Q: What does r²SCAN give for a neutral Ga monovacancy (V_Ga) in orthorhombic ErIrGa (space group Pnma) (remark: 4f moments left out)?
A: The change in total cell magnetization due to one vacancy is 0.00 μB.

Q: What does r²SCAN+rVV10 give for a neutral Mn monovacancy (V_Mn) in tetragonal MgMnTe₂ (space group P-4m2)?
A: The change in total cell magnetization due to one vacancy is 3 μB.

Task: estimate the r²SCAN result for a neutral O vacancy in LiNb5O8 (space group P21/c).
Answer: change in total cell magnetization due to one vacancy 1.71 μB

Task: estimate the r²SCAN result for a neutral Mn monovacancy (V_Mn) in tetragonal MnPd₃ (space group P4/mmm).
Answer: change in total cell magnetization due to one vacancy 5.07 μB

Task: estimate the r²SCAN+U result for a neutral O monovacancy (V_O) in hexagonal Li₂Cr₃SbO₈ (space group P6₃mc).
Answer: change in total cell magnetization due to one vacancy 0.00 μB

Task: estimate the r²SCAN result for a neutral Al monovacancy (V_Al) in T2-MgAl₂C₂ (space group P-3m1) (remark: unsure).
Answer: change in total cell magnetization due to one vacancy 0.00 μB

Task: estimate the r²SCAN result for a neutral O vacancy in AlWO4 (space group C2/m).
Answer: change in total cell magnetization due to one vacancy 0.00 μB

Task: estimate the r²SCAN result for a neutral Sr monovacancy (V_Sr) in C14 SrMg₂ (space group P6₃/mmc).
Answer: change in total cell magnetization due to one vacancy 0.00 μB

Q: What does r²SCAN give for a neutral O vacancy in CrNbO4 (space group Pbcn)?
A: The change in total cell magnetization due to one vacancy is 0.00 μB.

Q: What does r²SCAN give for a neutral Th monovacancy (V_Th) in rhombohedral Th₃Rh₇Be₂ (space group R-3m)?
A: The change in total cell magnetization due to one vacancy is 0.00 μB.

Q: What does r²SCAN+U give for a neutral Mn monovacancy (V_Mn) in layered perovskite Rb₂MnF₄?
A: The change in total cell magnetization due to one vacancy is 3 μB.

Q: What does r²SCAN+rVV10 give for a neutral Ag vacancy in AgZnInSe3 (space group Cm)?
A: The change in total cell magnetization due to one vacancy is 0.00 μB.

Task: estimate the r²SCAN+rVV10 result for a neutral Bi monovacancy (V_Bi) in monoclinic Bi₂Sn₄Se₇ (space group C2/m).
Answer: change in total cell magnetization due to one vacancy 0.00 μB

Task: estimate the r²SCAN result for a neutral O monovacancy (V_O) in orthorhombic LuRhO₃ (space group Pnma).
Answer: change in total cell magnetization due to one vacancy 0.00 μB

Q: What does r²SCAN give for a neutral O monovacancy (V_O) in hexagonal Ca₂IrO₄ (space group P-62m)?
A: The change in total cell magnetization due to one vacancy is 0.20 μB.

Q: What does r²SCAN give for a neutral O monovacancy (V_O) in 6H-perovskite Ba₃MgIr₂O₉?
A: The change in total cell magnetization due to one vacancy is 0.00 μB.

Task: estimate the r²SCAN result for a neutral Ni monovacancy (V_Ni) in orthorhombic LaNi₄Pt (space group Cmmm).
Answer: change in total cell magnetization due to one vacancy -0.48 μB

Q: What does r²SCAN give for a neutral S monovacancy (V_S) in triclinic Tl₂GeS₃ (space group P-1)?
A: The change in total cell magnetization due to one vacancy is 0.00 μB.

Task: estimate the r²SCAN result for a neutral Pt vacancy in RuPt7 (space group Fm-3m).
Answer: change in total cell magnetization due to one vacancy 2.05 μB

Q: What does r²SCAN+rVV10 give for a neutral Cd monovacancy (V_Cd) in zinc-blende CdSe (space group F-43m)?
A: The change in total cell magnetization due to one vacancy is 0.00 μB.

Q: What does r²SCAN+rVV10 give for a neutral W monovacancy (V_W) in triclinic YWN₂ (space group P-1)?
A: The change in total cell magnetization due to one vacancy is 0.00 μB.

Q: What does r²SCAN give for a neutral Al vacancy in InAlS3 (space group P61)?
A: The change in total cell magnetization due to one vacancy is 1 μB.

Q: What does r²SCAN give for a neutral O vacancy in Sr5Nb5O17 (space group Immm)?
A: The change in total cell magnetization due to one vacancy is 0.00 μB.

Task: estimate the r²SCAN+rVV10 result for a neutral Te monovacancy (V_Te) in tetragonal CuCd₂GaTe₄ (space group I-4).
Answer: change in total cell magnetization due to one vacancy 0.00 μB